Calculated properties

Task: estimate the PBEsol result for PtRh2LaB (P4/mmm).
Answer: average volume per atom 15.5 Å3/atom

Task: estimate the PBEsol result for Pt3Nb (Pm-3m) (+0.5% isotropic strain within the (001) plane).
Answer: density of electronic states g(E) within roughly 0.2 eV on either side of the Fermi level 1.347 states/eV per atom, avg. Fermi velocity vF 2.389 10⁵ m/s, strain energy 0.797 meV/atom and mean in-plane normal stress in the tension-positive convention 1.629 GPa

Q: What does N12 give for CoVAs (P4/nmm)?
A: The density of electronic states g(E) within roughly 0.4 eV on either side of the Fermi level is 1.083 states/eV per atom, the C11 is 194.3 GPa, the C12 is 194.9 GPa, the C13 is 141.1 GPa, the C33 is 373.9 GPa and the C44 is -89.38 GPa.

Q: What does PBEsol give for HgAg2GeSe3Te (Cm)?
A: The formation energy from the elements is -0.14 eV per atom.